DFT results

With DFT (r2SCAN), we obtain for Zr5Co19P12 (P-62m) a K_0 of 224 GPa.
With r2SCAN+U, we obtain for Fe17O18 (P-1) a K_0 of 166 GPa.
With DFT (r2SCAN), we obtain for Hf2ScN (Cmmm) a K_0 of 122 GPa.
With DFT (r2SCAN), we obtain for alpha-Ga5Fe6 a K_0 of 135 GPa.